First-principles data

crystal  system  functional  remark  log10(k_rev/s⁻¹) with zero-point energy correction at 125 °C  log10(k_rev/s⁻¹) with zero-point energy correction at 400 °C
Si dangling bond (three O back bonds) near the SiO2/Si(001) interface (model 2)  2.6 Å into the amorphous SiO2 from interface 1, total charge +1, reaction: Si-H → bare Si + H on a nearby anion  HISS + transition-state theory with a kT/h prefactor  one path at one site in one model; the products have a lower arrangement; the same calculation in HSE06 missed its lab check  1.8  6.6
Si dangling bond with three Si back-bonds in the near-interface region of Si(001) covered by Al2O3  0.5 Å into the Si from interface 2, the lower (001) face of Si against Al2O3, total charge +1, reaction: Si-H → bare Si + H in a nearby bond  r2SCAN + transition-state theory with a kT/h prefactor  one path at one site in one model; the same calculation in HSE06 missed its lab check  5.5  8.8